First-principles data

Task: estimate the CCSD(T)//ωB97X-D3(BJ) result for the appearance of S⁺ from gaseous MoSCl4 under electron impact (co-products: MoCl4 + 2 e⁻) (remark: not checked against measurements; some of this molecule's thresholds have a large triples correction).
Answer: thermochemical threshold at 0 K 13.18 eV

Q: What does RPBE//rev-vdW-DF2 give for C6H6(ad) → cyclo-CCHCHCHCHCH(ad) + H(ad) on molybdenum (321)?
A: The energy barrier for the surface reaction from the adsorbed initial state is 1.07 eV and the E_TS relative to the gas-phase reactant is 0.11 eV.